Calculated properties

Q: What does r²SCAN give for Ca2Cu3AgP4 [No. 115]?
A: The ħω_p (intraband, unscreened) is 4.18 eV, the minimum unscreened plasma energy over polarizations is 2.31 eV, the lowest plasmon energy is 16.21 eV, the solar absorptivity of the opaque material is 50 %, the visible light transmission (VLT) through a 10 nm film is 45 % and the width of the energy range where the principal components of Re ε differ in sign is 0.44 eV.

Q: What does r²SCAN give for Ti2PdPt [No. 123]?
A: The ħω_p (intraband, unscreened) is 5.14 eV, the minimum unscreened plasma energy over polarizations is 4.78 eV, the lowest plasmon energy is 11.74 eV, the Q_LSP (−ε′/ε″) at 633 nm is 0.39, the solar absorptivity of the opaque material is 38 % and the visible light transmission (VLT) through a 10 nm film is 27 %.

Q: What does r²SCAN give for Ti2IrAl [No. 216]?
A: The ħω_p (intraband, unscreened) is 2.72 eV, the lowest plasmon energy is 18.84 eV, the solar absorptivity of the opaque material is 50 %, the visible light transmission (VLT) through a 10 nm film is 13 % and the mean ε2 over 800–2500 nm (interband only, no Drude term) is 8.0.

Q: What does r²SCAN give for LaYIn [I4mm]?
A: The ħω_p (intraband, unscreened) is 2.70 eV, the minimum unscreened plasma energy over polarizations is 1.16 eV, the lowest plasmon energy is 11.74 eV, the Q_LSP (−ε′/ε″) at 633 nm is 0.03, the solar absorptivity of the opaque material is 43 % and the visible light transmission (VLT) through a 10 nm film is 23 %.

Q: What does r²SCAN+U give for GdNi7O12 [No. 204]?
A: The ħω_p (intraband, unscreened) is 2.60 eV, the solar absorptivity of the opaque material is 63 %, the visible light transmission (VLT) through a 10 nm film is 58 % and the mean ε2 over 800–2500 nm (interband only, no Drude term) is 12.

Q: What does r²SCAN give for Sr2Pd4Si3 [No. 64]?
A: The ħω_p (intraband, unscreened) is 3.43 eV, the minimum unscreened plasma energy over polarizations is 3.33 eV, the lowest plasmon energy is 14.06 eV, the Q_LSP (−ε′/ε″) at 633 nm is 0.46, the solar absorptivity of the opaque material is 42 % and the visible light transmission (VLT) through a 10 nm film is 37 %.

Q: What does r²SCAN give for Ag2Au8Ga [No. 12]?
A: The ħω_p (intraband, unscreened) is 6.66 eV, the minimum unscreened plasma energy over polarizations is 6.34 eV, the Q_LSP (−ε′/ε″) at 633 nm is 2.3, the solar absorptivity of the opaque material is 22 %, the visible light transmission (VLT) through a 10 nm film is 45 % and the width of the energy range where the principal components of Re ε differ in sign is 0.00 eV.

Task: estimate the r²SCAN result for Mg3V2Al18 [No. 227].
Answer: ħω_p (intraband, unscreened) 2.48 eV, lowest plasmon energy 16.15 eV, Q_LSP (−ε′/ε″) at 633 nm 0.17, solar absorptivity of the opaque material 30 %, visible light transmission (VLT) through a 10 nm film 9 % and mean ε2 over 800–2500 nm (interband only, no Drude term) 70

Q: What does r²SCAN give for Ni2Ga [P-3m1]?
A: The ħω_p (intraband, unscreened) is 4.70 eV, the minimum unscreened plasma energy over polarizations is 3.62 eV, the lowest plasmon energy is 14.93 eV, the Q_LSP (−ε′/ε″) at 633 nm is 0.48, the solar absorptivity of the opaque material is 38 % and the visible light transmission (VLT) through a 10 nm film is 34 %.

Task: estimate the r²SCAN+rVV10 result for CuGeSe3 [No. 11].
Answer: ħω_p (intraband, unscreened) 2.95 eV, minimum unscreened plasma energy over polarizations 0.34 eV, lowest plasmon energy 1.12 eV, interband transition threshold 1.08 eV, width of the transparency window above the plasmon 0.00 eV and solar absorptivity of the opaque material 66 %

Task: estimate the r²SCAN result for HfCo4Ir [No. 216].
Answer: ħω_p (intraband, unscreened) 3.21 eV, lowest plasmon energy 17.58 eV, Q_LSP (−ε′/ε″) at 633 nm 0.26, solar absorptivity of the opaque material 37 %, visible light transmission (VLT) through a 10 nm film 23 % and mean ε2 over 800–2500 nm (interband only, no Drude term) 62

Q: What does r²SCAN give for YRh2In5 [No. 71]?
A: The ħω_p (intraband, unscreened) is 4.30 eV, the minimum unscreened plasma energy over polarizations is 3.87 eV, the lowest plasmon energy is 12.72 eV, the Q_LSP (−ε′/ε″) at 633 nm is 0.03, the solar absorptivity of the opaque material is 40 % and the visible light transmission (VLT) through a 10 nm film is 23 %.